Calculated properties

TlCoSbCl6 (space group P312); r²SCAN+U+rVV10; net magnetization: 0.13 T
Ti2VCo3 (space group P-3m1); DFT (r2SCAN); net magnetization: 0.61 T; spin polarisation at the Fermi level: 80 %
KPuGeO5 (space group C2/c); r²SCAN+U; net magnetization: 0.28 T
MnCoIrSi (space group F-43m); DFT (r2SCAN); net magnetization: 1.18 T; spin polarisation at the Fermi level: 100 %
TiFeCo6 (space group P4/mmm); DFT (r2SCAN); net magnetization: 1.45 T; spin polarisation at the Fermi level: -71 %
Ca5Ge3H (space group I4/mcm); DFT (r2SCAN); net magnetization: 0.050 T; spin polarisation at the Fermi level: -42 %
La5Sn3 (space group I4/mcm); DFT (r2SCAN); net magnetization: 0.14 T; spin polarisation at the Fermi level: 47 %
La7Mo7O30 (space group R-3); r²SCAN+U; net magnetization: 0.060 T
YCoSb (space group Pnma); DFT (r2SCAN); net magnetization: 0.19 T; spin polarisation at the Fermi level: 8 %
TaMoSe4 (space group P-6m2); r²SCAN+rVV10; net magnetization: 0.066 T; spin polarisation at the Fermi level: -31 %
Li2PaUO6 (space group R-3); DFT (r2SCAN); net magnetization: 0.090 T
CeRuH5 (space group Immm); DFT (r2SCAN); net magnetization: 0.015 T; spin polarisation at the Fermi level: -1 %
AmCl3·6H2O (space group P2/c); r²SCAN+rVV10; net magnetization: 0.29 T
FeNi6Au (space group P4/mmm); DFT (r2SCAN); net magnetization: 0.91 T; spin polarisation at the Fermi level: -59 %
Fe6RhPd (space group Cmmm); DFT (r2SCAN); net magnetization: 2.16 T; spin polarisation at the Fermi level: -57 %
Ba3InGe (space group Fmmm); DFT (r2SCAN); net magnetization: 0.015 T; spin polarisation at the Fermi level: 11 %
ZnMn3O7·3H2O (space group R-3); r²SCAN+U+rVV10; net magnetization: 0.63 T
NaLi3MnN3 (space group R-3); DFT (r2SCAN); net magnetization: 0.13 T; spin polarisation at the Fermi level: 100 %
SrYPuO6 (space group P-31c); DFT (r2SCAN); net magnetization: 0.081 T
Rb4AgU3S8 (space group R-3m); r²SCAN+rVV10; net magnetization: 0.19 T; spin polarisation at the Fermi level: 100 %
Sr2RhIr3Sb4 (space group P-4m2); DFT (r2SCAN); net magnetization: 0.032 T; spin polarisation at the Fermi level: 12 %
TiMnRhPt (space group F-43m); DFT (r2SCAN); net magnetization: 1.05 T; spin polarisation at the Fermi level: -1 %
MnNpO4(OH)2 (space group P-1); DFT (r2SCAN); net magnetization: 0.44 T
Mg4MnTa3N8 (space group R-3m); DFT (r2SCAN); net magnetization: 0.31 T; spin polarisation at the Fermi level: 36 %
Na2BaMnF6 (space group R3); r²SCAN+U; net magnetization: 0.39 T
Ba2PuSbO6 (space group I4/m); DFT (r2SCAN); net magnetization: 0.37 T
Na2UCl6 (space group P42/mnm); r²SCAN+U; net magnetization: 0.090 T
ScPuS3 (space group Pnma); DFT (r2SCAN); net magnetization: 0.53 T
MgNbFe4 (space group F-43m); DFT (r2SCAN); net magnetization: 1.03 T; spin polarisation at the Fermi level: 41 %
Li2ScOsO6 (space group P21/c); DFT (r2SCAN); net magnetization: 0.11 T; spin polarisation at the Fermi level: 79 %
Ti4CoGa (space group P4/mcc); DFT (r2SCAN); net magnetization: 0.11 T; spin polarisation at the Fermi level: 0.0 %
LaHgTc2O8 (space group P-3m1); r²SCAN+rVV10; net magnetization: 0.046 T; spin polarisation at the Fermi level: 97 %